Simulation summary

r²SCAN run on amorphous oxide of In and Zn in the atomic ratio 5:1, In atom (bonded to 6 O; to 5 O without the defect; 2.86 Å from the defect) at interstitial H (charge -1; as a hydroxyl; nearest metals In at 2.5 Å, In at 2.5 Å, In at 2.6 Å, In at 2.9 Å and In at 2.9 Å) (remark: such values missed their lab check, which had only other elements; a learned potential made the glass; the structure isn't a minimum in HSE06; it may ionize in a larger cell; metals trap two of the electrons, and in HSE06 such forms are almost never as stable as charge +1; includes a lasting rearrangement of the glass) finished: quadrupole coupling C_Q of ¹¹⁵In = -171 MHz, field-gradient asymmetry η = 0.24
r²SCAN run on amorphous In-Zn oxide (In:Zn = 2:1), In atom (bonded to 6 O; 3.82 Å from the defect) at an O vacancy holding one H (charge -1; as H on metal; the missing O was bonded to 3 In; nearest metals In at 1.9 Å, In at 2.0 Å, In at 2.7 Å, Zn at 3.0 Å and Zn at 3.1 Å) (remark: such values missed their lab check, which had only other elements; a learned potential made the glass; it may ionize in a larger cell; metals trap two of the electrons, and in HSE06 such forms are almost never as stable as charge +1) finished: quadrupole coupling C_Q of ¹¹⁵In = -94 MHz, field-gradient asymmetry η = 0.22